Computed values

InBSb2 [R3m] / MACE-MPA-0 (machine-learned potential) / bulk modulus K: 39 GPa
La2MnFeSi2 [P-4m2] / SevenNet-l3i5 (machine-learned potential) / bulk modulus K: 61 GPa
NiCu2Li [P4/mmm] / PET-OMat-S (machine-learned potential) / bulk modulus K: 109 GPa
zinc blende CuCl [F-43m], relaxed from R3m / GGA-PBEsol / bulk modulus K: 63 GPa [measured: bulk modulus = 40 GPa (cubic ZnS type, mean cation polyhedral modulus, equals crystal's by symmetry)]
ZnO [F-43m] / DFT-LDA / bulk modulus K: 163 GPa [measured: ZnO (hexagonal, P63mc): bulk modulus = 143 GPa (polycrystal, 293 K)]
AlN [Fm-3m], at 10 GPa / LAK / bulk modulus K: 320 GPa [measured: AlN (rocksalt, Fm-3m) at ambient pressure: bulk modulus = 221 GPa]
Ba2AlTaO6 [P4/mmm] / GGA-PBEsol / bulk modulus K: 173 GPa
Ta3W3Al2C4 [P-3m1] / PET-OMat-S (machine-learned potential) / bulk modulus K: 223 GPa
Al4PBi2Sb [Pmm2] / GGA-PBEsol / bulk modulus K: 54 GPa
Sb [Im-3m] / r2SCAN+D4 / bulk modulus K: 68 GPa [measured: Sb (trigonal, R-3m): bulk modulus = 38.7 GPa (single crystal, 298 K, Reuss value from single-crystal elastic constants)]
ZrSSe [P3m1] / rev-vdW-DF2 / bulk modulus K: 37 GPa
Na2MgSiO4 [C2221] / MACE-MPA-0 (machine-learned potential) / bulk modulus K: 68 GPa
PbTa4C4Sn [P3m1] / MACE-MPA-0 (machine-learned potential) / bulk modulus K: 120 GPa
YMnBi2 [I4/mmm] / MACE-MPA-0 (machine-learned potential) / bulk modulus K: 57 GPa
HfVO4 [Pc] / SevenNet-0 (machine-learned potential) / bulk modulus K: 189 GPa
MoCrC2Se2 [P2/m] / SevenNet-0 (machine-learned potential) / bulk modulus K: 104 GPa